Computed values

At the DFT (LDA) level, MgBeSi2AsP3 (P1, No. 1) (remark: doubtful: it includes the strain energy of another functional's geometry) shows an energy relative to the composition-weighted average of MgBeSi2As4 and MgBeSi2P4 in their I-4 forms of 2.563 meV per atom.

According to DFT (LDA), MgBeSi2As3P (P1) (remark: doubtful: it includes the strain energy of another functional's geometry) has an energy relative to the composition-weighted average of MgBeSi2As4 and MgBeSi2P4 in their I-4 forms of 2.353 meV per atom.